Computed values

Calculations on MgMoO4 (Cmcm) with DFT-r2SCAN yield a shear modulus of 43.9 GPa, a Young's modulus E of 108 GPa, a Poisson ratio (ν) of 0.22, a ρ of 3.90 g/cc, an incompressibility K of 60.8 GPa and an elastic anisotropy index Aᵁ of 0.43. Calculations on Cs2TcBr6 (Fm-3m) with r2SCAN+rVV10 shifted to the HSE06 gap yield a refractive index in the long-wavelength limit of 2.04, a high-frequency dielectric constant of 4.15, a n at 589 nm of 2.17, a direct optical absorption onset E_onset at 1 μm⁻¹ of 2.99 eV, a computed onset–gap separation (E_onset − E_gap) of 0.26 eV and a direct optical absorption onset E_onset at 10 μm⁻¹ of 3.04 eV. Calculations on Sr3AgBiO6 (R-3c) with DFT-r2SCAN yield an oxygen 2p occupation number per atom of 5.2 and an O 2p-band center vs. VBM (occupied states) of -2.04 eV. Calculations on Ti4VBi2 (I4/mcm, no. 140) with DFT-r2SCAN yield a real part of the relative permittivity at 633 nm of 6.4 and an imaginary part of the dielectric constant at a wavelength of 633 nm of 26.